| Formula | Case | Functional | Remark | CQ(⁶⁹Ga) [MHz] |
|---|---|---|---|---|
| wurtzite gallium mononitride | Cd–In complex (CdGa–InGa), charge +1, spin 1, about C1 symmetry, nucleus: Ga with 4 N at 1.93 to 1.94 Å, 3.89 Å from the atom with the most spin | PBEsol on HSE06 geometries | the sign means little, as η is near 1 | 4.80 |